When lithium tantalum telluride (LiTaTe2) (P6_3/mmc, #194) is calculated with optB88-vdW, the ΔH_f is -0.56 eV per atom.
When PtSTe (F-43m, #216) is calculated with r2SCAN, the volume is 25.2 Å^3/atom.
When francium rubidium manganese fluoride (FrRbMnF5) (Pmmm, #47) is calculated with r²SCAN+rVV10, the net magnetization is 0.00 μB per atom.
When Mn6CN2 (P-31m, #162) (pressure: 10 GPa) is calculated with r2SCAN (remark: doubtful), the volume is 9.6 Å^3/atom.
We ran LDA (VWN) on yttrium uranium oxide (YUO4) (I4_1/amd, #141) and found that its max. atomic spin moment m_s is 0.983 μB.
We ran MACE-MPA-0 (machine-learned potential) on IrCr2SbO8 (Cmmm) and found that its bulk modulus B_0 is 198 GPa.
Experiment gives Cr2O3 (R-3c) an ordered moment of 2.76 μB (for Cr, extrapolated to 0 K). When Cr2O3 (chromia) (Immm, #71) (↑↑↓) is calculated with HSE06, the max. atomic spin moment m_s is 2.427 μB and the relative energy (ferromagnetic start = 0) is -25.73 meV per Cr atom.
We ran SCC-DFTB+LJ (tight binding) on C22H12S2 (P2_1, #4) (pressure: 6 GPa) and found that its electron effective mass m* is 4.09 m_e.